Task: estimate the DFT (PBEsol) result for a random distribution of aluminum vacancies in niobium trialuminide (Al3Nb) [I4/mmm] (D0_22 phase, defects on 8% of Al sites, or 6.2 per 100 total sites).
Answer: shortest distance from Nb to the nearest Nb 2.59 Å, shortest distance from Nb to the nearest Al 2.59 Å and shortest distance from Al to the nearest Al 2.51 Å